Computed values

rev-vdW-DF2 run on p(2×2) buckled-dimer reconstruction of clean Si(100), band of the Si-N stretch of N bonded to two C and Si (mixed with the symmetric N-C stretch of CH3 bonded to N; one mode per cell) at the reacting site after the step SiMe3(NMe2) → SiMe3* + NMe2*, lateral cell size 1.2 nm² (remark: not checked against measurements; the product may have lower forms) finished: IR intensity per cell from the dynamic dipole normal to the surface = 3.7 km/mol
LAK on r2SCAN geometries run on amorphous In-Ga-Zn-O (In:Ga:Zn = 2:3:1), Ga atom (bonded to 4 O; 3.24 Å from the defect) at interstitial H (charge +1; as a hydroxyl; nearest metals Ga at 2.4 Å, Ga at 2.5 Å, Ga at 3.2 Å, Ga at 3.2 Å and In at 3.5 Å) (remark: such values missed their lab check; a learned potential made the glass; includes a lasting rearrangement of the glass) finished: ⁷¹Ga NMR quadrupolar coupling parameter C_Q = 22.3 MHz
DFT (r2SCAN) run on cubic boron arsenide, Si_As-Hᵢ, charge 0, Cs symmetry, atom: the defect's Si, with 1 H and 3 B as neighbours finished: highest single-atom vibrational wavenumber with all other atoms frozen = 467 cm⁻¹, ν̃_E (intermediate-stiffness axis, all other atoms fixed) = 465 cm⁻¹, lowest principal Einstein frequency of the atom with the rest of the lattice held fixed = 382 cm⁻¹
PBEsol ΔSCF on r2SCAN+rVV10 geometries run on adsorbate-free hexagonal La₂O₃(0001), surface O atom (bonded to 3 La, and to Hf of the adsorbate; 0.2 Å above the adsorbate-free surface's top heavy atom) beside intact adsorbed Hf(NMe2)4, adsorbed at a surface density of 0.83 × 10¹⁴ per cm² (remark: its lab check passed, but had no case like this; a little less sure, as it converged slowly) finished: BE(O 1s) relative to E_vac of the surface prior to adsorption (single-line experimental calibration) = 533.97 eV
RPBE//r2SCAN+rVV10 run on low-cristobalite SiO₂(101) carrying 4.9 single (Q³) SiOH groups per 100 Å², reaction O-H* + TiCp(OMe)3 → O-Ti(C5H5)(OMe)2* + MeOH (first ligand exchange), periodic cell with a 1.63 nm² cross section (remark: not checked against measurements) finished: ΔE_ads of the pre-reaction complex (negative when bound) = -0.08 eV, reaction energy with reactants and products at infinite separation = -0.10 eV, overall reaction energy at the most favourable site found (isolated reactants → isolated products) = -0.33 eV, reaction energy from isolated reactants to adsorbed products (before desorption) = -0.10 eV, ΔE_des (gaseous product) = -0.01 eV
r2SCAN ΔSCF on r2SCAN+rVV10 geometries run on fluorinated monoclinic HfO₂(1̄11) surface (18.3 F/nm²), C atom (bonded to H and 2 C; one of 4 alike) of intact adsorbed benzotriazole, adsorbed at a surface density of 0.76 × 10¹⁴ per cm² (remark: its lab check passed, but had no case like this; the surface is metastable, as it has a lower form; a bond of the surface opens) finished: BE(C 1s) relative to E_vac of the surface prior to adsorption (single-line experimental calibration) = 291.69 eV
DFT (PBEsol) run on TiN (Fm-3m), (7 11 9) surface, unreconstructed, vicinal to N-ended (111), second lowest-energy edge termination in PBEsol at midway chemical potentials, whose least coordinated atom is N with 2 neighbours, stoichiometric (remark: not checked against measurements) finished: E_vac − E_F = 6.62 eV
transition-state theory on RPBE with rev-vdW-DF2's prefactor run on a single P adatom on bare RuAl(110) (remark: the same calculation in r2SCAN+rVV10 missed its lab check on barriers) finished: adatom hop rate per path along the easy diffusion direction at 25 °C = 6.2e-07 s⁻¹, adatom hop rate per path along the easy diffusion direction at 100 °C = 0.0039 s⁻¹, adatom hop rate per path along the easy diffusion direction at 250 °C = 85 s⁻¹, adatom hop rate per path along the easy diffusion direction at 400 °C = 22000 s⁻¹
hybrid DFT (HSE06) run on zinc telluride (ZnTe), Auᵢ center, chemical potentials referenced to the elemental phases (remark: a lower state may be missing; not checked against measurements) finished: defect formation energy at mid-gap = 1.93 eV, lowest-formation-energy charge state at midgap = 1 e, charge-state +1 formation energy (E_F at the VB maximum) = 0.76 eV, charge-state 0 formation energy (E_F at the VB maximum) = 2.56 eV, charge-state -1 formation energy (E_F at the VB maximum) = 4.46 eV
PBE0-D3(BJ)/SMD//B3LYP-D4 with 12 explicit outer waters run on dissociation equilibrium [Ba(NH₃)(H₂O)₈]²⁺ ⇄ H⁺ + [Ba(NH₃)(OH)(H₂O)₅]⁺ + 2 H₂O in aqueous medium (remark: the same calculation in ωB97M-V/SMD missed its lab check; the method's mean absolute error on like measurements is 2.2 log units) finished: pK_a at 25 °C = 12.6
hybrid DFT (HSE06) run on indium phosphide (InP), Cr_In center, ground-state structure at each charge state q finished: algebraically smallest eigenvalue of P_ij, the elastic dipole tensor, in the 0 charge state (positive if the crystal expands) = -6.8 eV, middle principal value of the elastic dipole tensor P_ij at q = 0 (positive = expands the crystal) = -6.4 eV, elastic dipole tensor, max. principal value (q = 0, > 0 for expansion) = -1.2 eV
r2SCAN on r2SCAN+rVV10 geometries run on substitutionally N-doped HfS₂ (P-3m1, 5.56% of S sites, 1.7×10²¹ cm⁻³), layered bulk, neutral dopants in a periodic supercell, undoped r2SCAN+rVV10 lattice parameters, without SOC (remark: not checked against measurements) finished: E_VBM − E_F (pristine host, rigid bands, equal hole concentration) = 0.263 eV, N(E_F) of the undoped host with rigid bands at the same hole concentration = 1e+22 per eV per cm³
LC-ωPBE-D3(BJ)/SMD//B3LYP-D4 run on aqueous acid attack by H₃O⁺ on cluster-modeled ZnS (Zn(OH)(H₂O)₂-SH) with hydrolytic Zn-S bond rupture, microsolvated by 3 additional H2O, c(etchant) = 1 mol/L, bond hydrolysis (remark: this method missed its lab check; the change with temperature is unreliable; the metal has fewer neighbors than in many solids, so may react far more easily than its film; the metal may hold too few waters; ωB97M-V's barriers on metals are below measured ones) finished: log10(k_Eyring/s⁻¹) per bond at 80 °C with 1 mol/L etchant = 3.2, log10(k_Eyring/s⁻¹) per bond at 160 °C with 1 mol/L etchant = 5.1
hybrid DFT (HSE06) run on boron nitride (BN) (F4̄3m, no. 216), Mn_B center, total magnetic moment 2 μB for q = +2 and 1 μB for q = +1 (remark: such energies were too low in their lab check) finished: vertical transition energy for radiative electron capture, initial charge state +2 = 5.11 eV, vertical photoionisation energy for hole release from charge state +2 = 0.68 eV
HSE06 on r2SCAN geometries run on amorphous In-Ga-Zn-O (In:Ga:Zn = 3:1:1), O atom (bonded to 3 In and 1 Zn; 3.16 Å from the defect) at interstitial H (charge +1; as a hydroxyl; nearest metals Zn at 2.4 Å, Zn at 2.4 Å, In at 2.7 Å, In at 2.9 Å and Ga at 3.0 Å) (remark: such values missed their lab check; a learned potential made the glass) finished: ¹⁷O quadrupole coupling C_Q (eQV_zz/h) = -1.54 MHz
a mean-field microkinetic model on rev-vdW-DF2 (worse than guessing on published processes) run on thermal ALD of Mo2N on Mo/N-terminated β-Mo2N(001) from MoCl4, then (CH3)2NNH2, doses: 10 Pa for 2 s then 100 Pa for 10 s, with 5 s purges (remark: this model missed its lab check; the model lacks some of a nitride's states, so a lack of growth may be false; no growth of Mo2N, with solid MoCl2 favoured; that may be false, as this functional puts deposition too far uphill) finished: net growth per cycle (GPC) of Mo at 100 °C = 0.00 atoms/nm², net growth per cycle (GPC) of N at 100 °C = 0.00 atoms/nm²
r2SCAN+rVV10 run on borosilicate glass with four B to 15 Si (modelled as Si30B8O72), reaction B-O + H2 → B-H + H-O of one molecule with one B-O bond, at one 1.36 Å bond picked as typical, with the attacked B bonded to 3 O, and the leaving O to 1 B and 1 Si at an angle of 125° to the bond, at the transition state (remark: the glass is a bond-switching model; the attacked bond doesn't fully break) finished: q_Bader(attacked B) = 2.36 e, q_Bader(leaving O) = -1.50 e, AIM charge on the attacking hydrogen atom from the reactant molecule = -0.52 e, q_Bader(transferred H) = 0.48 e
rev-vdW-DF2//r2SCAN+rVV10 run on CH4 adsorbed on amorphous Si3N4 with 4.3 F and 4.3 NH per nm², coverage 0.86 per nm², intact (remark: not checked against measurements; one small patch, and a learned potential made the glass; the surface is metastable, as it has a lower form) finished: ΔE_ads (negative means binding) = -0.20 eV
HISS run on a regular Si atom (as a self-trapping site) near the interface of monoclinic HfO2(001) on amorphous SiO2, 0.6 Å into the amorphous SiO2 from interface 1, at a site bonded to 4 O (remark: one site in one model; the carrier is trapped on other atoms nearby; involves a charge at which the stack's own anions bond to each other; the same calculation in HSE06 missed its lab check) finished: Hubbard U of the defect level, U_eff, with q = +1 as the middle charge state = -0.51 eV
hybrid DFT (HSE06) run on sapphire (alumina), Hf_Al-Zn_Al, charge -1, spin 1/2, about C1 symmetry, nucleus: Zn with 6 O at 1.91 to 2.25 Å, part of the defect, 2.82 Å from the atom with the most spin (remark: the isotropic part lacks core polarization) finished: ⁶⁷Zn isotropic hyperfine interaction A_iso = 2.48 MHz, ⁶⁷Zn dipolar hyperfine coupling T (A∥ = a_iso + 2T) = 0.43 MHz
rev-vdW-DF2 run on CH₃CHI adsorbed on CO-precovered Ru(0001) with 9.8 CO per nm², simulation cell of 1.02 nm² in the surface plane (remark: an adsorbed state may be short-lived) finished: shortest C–Ru bond length between adsorbate and surface = 2.14 Å, shortest H–Ru bond length between adsorbate and surface = 1.90 Å, shortest I–Ru bond length between adsorbate and surface = 2.71 Å, max. C-H bond length (adsorbate) = 1.16 Å, C-C bond length of the adsorbed species = 1.52 Å, internal C-I bond length of the adsorbate = 2.24 Å
RPBE//rev-vdW-DF2 run on dissociation of adsorbed CC(O)CCHO into adsorbed CC(O)CCO and H on Ir(100) (remark: not checked against measurements) finished: reaction energy with each species adsorbed separately = -0.08 eV
ωB97M-V/SMD//B3LYP-D4 run on neutral aqueous hydrolysis of In(OH)₂(H₂O)–PH₂ (a cluster mimicking InP) at the In–P bond, pure-water hydrolysis, 6 explicit water molecules added (remark: this method missed its lab check; includes the metal's uptake of water; the metal may hold too few waters) finished: Gibbs free energy of association of the separated reactants into the reactant complex at 25 °C = -19.1 kJ mol⁻¹, G_rel of the first TS (H transfer) at 25 °C, referenced to the free reactants = 77.3 kJ mol⁻¹, relative Gibbs free energy of the intermediate at 25 °C (bond not yet cleaved, nothing new on the metal centre apart from water, separated reactants = 0) = 15.8 kJ mol⁻¹, free energy of the product complex with respect to the isolated reactants at 25 °C = 9.1 kJ mol⁻¹
DFT (r2SCAN) run on amorphous In-Ga-Zn oxide (In:Ga:Zn = 10:1:1), In atom (bonded to 6 O; 3.44 Å from the defect) at an O vacancy holding one H (charge -1; as H on metal; the missing O was bonded to 3 In and 1 Zn; nearest metals In at 2.1 Å, In at 2.1 Å, Zn at 2.2 Å, In at 2.6 Å and Zn at 3.7 Å) (remark: such values missed their lab check, which had only other elements; a learned potential made the glass; it may ionize in a larger cell; metals trap two of the electrons, and in HSE06 such forms are almost never as stable as charge +1) finished: C_Q (e²qQ/h) of ¹¹⁵In = 154 MHz, electric field gradient asymmetry parameter = 0.36
DFT (PBEsol) run on cobalt (Co) (P6₃/mmc, no. 194), (101̄0) equi-biaxial tensile straining with free Poisson relaxation perpendicular to the plane (remark: past the first instability in PBEsol) finished: average biaxial true stress at 8% equibiaxial strain = 23.4 GPa, average biaxial true stress at 10% equibiaxial strain = 24.8 GPa, average biaxial true stress at 11.4% equibiaxial strain = 25.2 GPa, average biaxial true stress at 12% equibiaxial strain = 25.2 GPa, average biaxial true stress at 13% equibiaxial strain = 24.7 GPa, average biaxial true stress at 14% equibiaxial strain = 25.7 GPa
PBEsol on r2SCAN geometries run on dititanium nitride (Ti₂N) (P4₂/mnm, no. 136), Cd dissolved, rich limits from the elemental reference phases or the onset of spontaneous vacancy formation, neglecting secondary compound phases (remark: not checked against measurements) finished: equilibrium activation energy for diffusion by the interstitial mechanism, relative to its most stable site (Ti-rich limit) = 2.30 eV, equilibrium activation energy for diffusion by the interstitial mechanism, relative to its most stable site (N-rich limit) = 4.51 eV
r2SCAN+rVV10 on rev-vdW-DF2 geometries run on clean GaN(101̄0), ordered monolayer of the alcohol C10H5F17O (R-OH → RO* + H*, R = 1H,1H,2H,2H-perfluorodecyl, H* on a surface anion), grafting density 2.03 molecules/nm², 1 per simulation cell (remark: this kind of calculation missed its lab check; such changes were mostly too negative) finished: vacuum level shift ΔE_vac on coating, excluding band bending = 0.06 eV
HISS run on bixbyite indium oxide, C_O center, total magnetic moment 0 μB for q = +6 and 1 μB for q = +5 (remark: it has rearranged away from the named sites; one charge is never the lowest (negative U); an unsure charge correction; such values missed their lab check) finished: energy released on relaxing charge state +6 from the equilibrium geometry of charge state +5 to its own = 0.91 eV, dimensionless Huang–Rhys coupling constant S for the defect relaxing in charge state +6 from its charge +5 geometry = 34, energy of the effective phonon mode at charge +6, 1D configuration coordinate for the +6/+5 transition = 22 meV, energy of the effective phonon mode at charge +5, 1D configuration coordinate for the +6/+5 transition = 19 meV
LAK ΔSCF on r2SCAN geometries run on non-crystalline In-Zn oxide of metal composition In:Zn = 1:3, Zn atom (with a share of the trapped electrons; neighbours O at 1.96, 2.06 and 2.08 Å; nearest metal Zn at 2.62 Å; 1.84 Å from the defect) at an O vacancy holding one H (charge -1; as H on metal; the missing O was bonded to 1 In and 3 Zn; nearest metals In at 1.5 Å, Zn at 1.8 Å, Zn at 1.9 Å, Zn at 2.2 Å and In at 3.3 Å) (remark: not checked against measurements; a learned potential made the glass; it may ionize in a larger cell; metals trap two of the electrons, and in HSE06 such forms are almost never as stable as charge +1; without the cell's charged background, about 0.2 eV higher per unit of positive charge) finished: core-electron binding energy shift ΔCEBE of Zn 2p from the Zn mean in the defect-free film = 0.09 eV
DFT (r2SCAN) run on copper (Cu) (Fm3̄m, no. 225), ordered W-for-Cu substitution (1 per 16 Cu sites), neutral Cu₁₅W cell of space group Im-3m, uniaxial tension along [110], other stress components relaxed finished: strain energy at 8.1% tensile strain = 19.6 meV atom⁻¹, strain energy at 8.8% tensile strain = 21.4 meV atom⁻¹, strain energy at 10% tensile strain = 24.7 meV atom⁻¹
RPBE ΔSCF on r2SCAN+rVV10 geometries run on bare NiSi(010), in the setting Pnma, whose b is the shortest axis, surface Ni atom (bonded to 5 Si, and to 2 C of the adsorbate; 0.1 Å above the adsorbate-free surface's top heavy atom) beside reacted Pt(MeCp)Me3 (split into C2H6Pt (on Ni and Si), C6H7 (on Ni and Si) and CH3 (on Si)), coverage 0.89 per nm² (remark: its lab check passed, but had no case like this; the thin slab distorts; the surface is metastable, as it has a lower form; other products may be lower) finished: Ni 2p3/2 binding energy shift relative to the substrate peak = -0.87 eV
r2SCAN+rVV10 run on a 3-atom Mg cluster on bare ZrN(100), lowest flat-lying form (remark: the program warned about an electronic state) finished: minimum Mg–Mg distance within the cluster = 3.14 Å, shortest distance to a surface N atom = 2.19 Å, cluster net spin magnetic moment from Hirshfeld analysis = 0.0 Bohr magnetons, adhesion energy from a single-point free-cluster reference at the supported geometry (positive if bound) = 4.51 eV